crystal  space group  functional  result
tetragonal TiRuCN  P4/mmm  LDA  density of states within about 0.2 eV of the Fermi energy 0.848 states/eV per atom; mean carrier speed at the Fermi energy 3.352 10⁵ m/s; largest atomic spin magnetic moment 0.000 μ_B
antifluorite lithium telluride  -  PBEsol  VRH Poisson's ratio 0.219; polycrystalline longitudinal elastic wave velocity vl 3.863 km/s; polycrystalline shear wave velocity 2.317 km/s; Debye temperature ΘD from the average sound velocity 270.9 K